Calculated properties

compound & symmetry & case & method & remark & formation energy [eV] \\
\hline
GaBSb2 & R3m & neutral Sb_B defect, 28-atom cell, from the pure elements & DFT-LDA & doubtful: it includes the strain energy of another functional's geometry & -0.1 \\
HfTe3 & - & neutral Va_Hf defect in a sheet, 32-atom cell, Hf-rich & MACE-MPA-0 (machine-learned potential) & - & 3.6 \\
TiIrO4 & P-42_1m & neutral Va_Ir defect, 24-atom cell, from the pure elements & LAK & doubtful: it includes the strain energy of another functional's geometry & 4.8 \\
ordered MgGe0.5Si0.5N2 & Pc & neutral Va_Mg defect (site 2 of 2), 32-atom cell, from the pure elements & MACE-MPA-0 (machine-learned potential) & - & 5.9 \\
ordered MoS0.75SeTe0.25 & P3m1 & neutral Va_Mo defect (site 2 of 4), 48-atom cell, from the pure elements & DFT-LDA & doubtful: it includes the strain energy of another functional's geometry & 5.8 \\
Mg2Pb & P-3m1 & neutral Mg interstitial, 27-atom cell, Mg-rich & DFT (PBEsol) & doubtful & 1.2 \\
Al3P2As & P3m1 & neutral Cu_i defect, 24-atom cell, from the pure elements & DFT (PBEsol) & - & 1.5 \\
ordered MoS1.5Se0.5 & P3m1 & neutral Va_S defect (site 2 of 3), 24-atom cell, from the pure elements & PBE+D3(BJ) & - & 3.4 \\